First-principles data

Compound; Space group; Case; expt.; Theory; Remark; Result
anti-K2NiF4-type Sr4Sb2O; -; -; -; HSE06 with spin-orbit coupling; -; calculated band gap 1.35 eV
Y3Si2; P63mc; -; -; r2SCAN; -; "largest atomic moment 0.02 μB; magnetisation 0.01 T; size of the spin polarisation at Fermi level 2 %"
PrPt5; P6/mmm, #191; C_i; -; r2SCAN; 4f moments left out; "binding energy of one added C atom -2.24 eV; volume that one added C atom takes up 16.8 Å³; change of the cell's net moment with one C atom added 0.00 μB"
ErPt3Ga2; P63/mmc, #194; -; -; r2SCAN; -; energy of formation -1.05 eV per atom
LiNi2Si2; I4/mmm; -; -; PBEsol; -; "shear modulus 29 GPa; Young's modulus 81 GPa"
Rb2Na; P63/mmc, #194; (10-14) surface plane; -; r²SCAN+rVV10; -; surface energy 0.12 J/m²
CoNiZnGa5; Pmn21, #31; -; -; r²SCAN+rVV10; -; volume 15.0 Å³ per atom
Rb3Li2GaMo4O16; I-42d, #122; (110) surface plane, on: cation; -; r²SCAN+U; -; "adsorption energy of H2O on a metal or metalloid ion -1.04 eV; adsorption energy of NH3 on a metal or metalloid ion -0.80 eV; adsorption energy of H2O on a metal or metalloid ion less that of NH3 -0.24 eV"
Sr2PdO3; Immm, #71; -; density 6.06 g/cm³ (X-ray density, X-ray powder diffraction); r²SCAN+rVV10; -; "density 6.13 g/cm³; energy above competing phases -39 meV/atom; cohesive energy 5.15 eV/atom"
ZnB2O4; I-4, #82; -; -; HSE06; -; calculated least direct gap 7.41 eV
SrAl2ThO6; Fm-3m, #225; -; -; r2SCAN; -; calculated least direct gap 4.34 eV
CaCu2O4; I41/a; (101) surface; -; r²SCAN+U+rVV10; may be polar; surface energy 1.81 J/m²